| Formula | Symmetry | Method | Remark | Electron band mass [m0] |
|---|---|---|---|---|
| CsIBr6 | C2/m | DFT (LDA) | doubtful | 0.39 |